Computed values

Task: estimate the PBE0-D3(BJ)//ωB97X-D3(BJ) result for the gas-phase dissociative ionization e⁻ + IrCp(vtms)(CO) → Ir(vtms)(CO) + Cp⁺ + 2 e⁻ (vtms: vinyltrimethylsilane) (remark: not checked against measurements).
Answer: 0 K thermochemical threshold energy 12.31 eV

Q: What does ωB97M-V with measured sublimation enthalpies give for the reaction Ru(dmpd)2(g) + 7/3 H2O(g) → Ru(s) + 11/6 Hdmpd(g) + 7/6 CO2(g) + 7/3 H2(g) (Hdmpd: 2,4-dimethyl-1,3-pentadiene, dmpd: 2,4-dimethylpentadienyl) (remark: this method missed its lab check)?
A: The heat of reaction at 298 K (ΔH) is -0.39 eV.

Q: What does optB88-vdW on rev-vdW-DF2 geometries give for an ordered monolayer of the thiol C12H26S (R-SH → RS* + ½ H2, R = dodecyl) on bare tetragonal W2N(001), of the β-Mo2N type (5.46 molecules per nm², 1 per cell) (remark: not checked against measurements; noisy by about 0.05 eV)?
A: The work function of the bare surface is 4.24 eV.

Task: estimate the LDA result for tetragonal ZrO2:Si,Ce (P42/nmc, 3.12% Si and 3.12% Ce relative to all cations) (cell and ions relaxed to zero stress, single Zr30SiCeO64 SQS cell) (remark: the same calculation in r2SCAN+rVV10 missed its lab check).
Answer: ΔE relative to the polar Pca2_1 phase -43.6 meV per formula unit

Task: estimate the HSE06-D3(BJ)//r2SCAN+rVV10 result for the reaction Sb (adatom) + As (top layer) → Sb (top layer) + As (adatom) (incorporation of an adatom) on clean (110)-oriented InAs surface (periodic surface cell, 1.57 nm²) (remark: not checked against measurements).
Answer: energy of incorporation, negative when favorable 0.30 eV

Task: estimate the harmonic transition-state theory on rev-vdW-DF2 result for H loss from SiH2Cl2* to give SiHCl2* and H* on the Si-terminated (10-12) facet of NbSi2 already carrying 9.1 Cl adatoms per nm² (cell cross-section 1.53 nm^2) (remark: this method missed its lab check on clean surfaces' barriers; the layer has a lower arrangement that the search missed; the surface itself rearranges; counts from the reactant's rearranged layer; the top may be too high, as its layer is in a higher form than the reactant's; the search may have missed a lower arrangement of the layer; may include a further rebuilding of the surface; the barrier may be far too high, as the top wasn't joined to the reactant; any barrier to entering the layer is left out; no saddle, as the path falls straight to the products).
Answer: log10 of the unblocked reaction probability per gas-surface encounter at 300 °C (no blocking by the layer) -13.8

Task: estimate the r2SCAN with half a core hole result for an O atom (neighbours Zn at 1.91 Å (which has 4 O), Zn at 2.00 Å (4 O), Zn at 2.01 Å (4 O), Zn at 2.05 Å (4 O)) in a-In-Zn-O (cation ratio In:Zn = 1:5) (defect-free, melt-quenched sample 2, broadened by 1 eV, energy scale aligned to the experimental peak of ZnO) (remark: such values missed their lab check; a learned potential made the glass).
Answer: X-ray absorption onset E_onset at the O K edge (0.25 Mb criterion) 531.57 eV, O K-edge XAS intensity-weighted average energy (IWAE, 528–548 eV) 539.06 eV, X-ray absorption peak energy E_p (O K edge, 1st of 3 peaks) 534.7 eV, energy position of oxygen K-edge XANES peak 2 of 3 536.7 eV and photon energy at the 3rd of 3 O K-edge absorption maxima 543.8 eV

Q: What does PBEsol (partly with r2SCAN force constants) + T-matrix and Boltzmann transport give for a substitutional silver impurity at the gallium site (Ag_Ga) in indium gallium zinc oxide (R3m) (ordered host, 1×10²⁰ defects per cm³ in charge state 0) (remark: the same calculation in r2SCAN missed its lab check; the real, disordered material conducts heat much less well)?
A: The average inverse relaxation time for phonon-defect scattering at 0.5 THz (force-constant change ΔK only) is 0.022 ns⁻¹, the average inverse relaxation time for phonon-defect scattering at 1 THz (force-constant change ΔK only) is 0.33 ns⁻¹, the average inverse relaxation time for phonon-defect scattering at 1.5 THz (force-constant change ΔK only) is 1.9 ns⁻¹, the average inverse relaxation time for phonon-defect scattering at 2 THz (force-constant change ΔK only) is 14 ns⁻¹, the average inverse relaxation time for phonon-defect scattering at 3 THz (force-constant change ΔK only) is 62 ns⁻¹ and the average inverse relaxation time for phonon-defect scattering at 4 THz (force-constant change ΔK only) is 45 ns⁻¹.

Task: estimate the HSE06 result for C replacing O near the interface of an amorphous HfO2 layer on amorphous InGaZnO4 (6.1 Å into the a-InGaZnO4 from interface 1) (remark: one site in one model; shallow levels aren't counted; includes a wider rearrangement of the stack).
Answer: only stable charge state within the gap of amorphous InGaZnO4 6 e

Q: What does harmonic transition-state theory on rev-vdW-DF2 give for the reaction Zr(C2H4)CpCl2* → ZrCpCl2* + C2H4* on Al-terminated D023-ZrAl3(110) (remark: this method missed its lab check on barriers)?
A: The log10 of the forward rate constant in s⁻¹ at 200 °C is 11.9, the log10 of the forward rate constant in s⁻¹ at 300 °C is 12.0, the log10 of the forward rate constant in s⁻¹ at 400 °C is 12.1 and the log10 of the reverse rate constant in s⁻¹ at 300 °C, per site at unit coverages is 8.0.

Task: estimate the DD-r2SCAN result for the magnesium–lithium complex (Mg_Si–Li_i) in low quartz (silica) (most favourable atomic arrangement for each defect charge) (remark: the spin is unsure; not checked against measurements).
Answer: relaxation volume ΔV_rel of the +1 charge state, Fermi energy at the valence band edge 19.5 Å3 and relaxation volume in charge state +1 with the Fermi level at the conduction band minimum 40.1 Å3

Task: estimate the ωB97M-V/SMD//B3LYP-D4 with no outer waters result for [FeCl2(OH)(H2O)2]⁻(aq) (trigonal bipyramidal, quintet).
Answer: Fe–Cl Wiberg bond index 0.28, WBI(Fe–OH) 0.38 and WBI for the Fe–O_water bond 0.12